DFT results

1. Ge2SnSiO8 (space group Pmmm), +2% uniaxial strain along [001]: GW (G0W0@PBEsol) calculated Eg (direct) 3.581 eV